Calculated properties

Compound & Symmetry & Case & Functional & Remark & Surface energy [J/m2] \\
\hline
tetragonal Ti2Pd3Ag(101) surface & P4/mmm, no. 123 & 11.0 Å film & PBEsol & - & 2.0 \\
TiCoAl2 & R3m & (11-20) surface, 4.3 Å film & r2SCAN & - & 1.5 \\
monoclinic MgBe2Se3(010) surface & Cc, no. 9 & 17.3 Å film & PBEsol & - & 0.5 \\
tetragonal Mg2ScZn(110) surface & P4mm, no. 99 & 4.4 Å film & HSE06 & doubtful: it includes the strain energy of another functional's geometry & 0.9 \\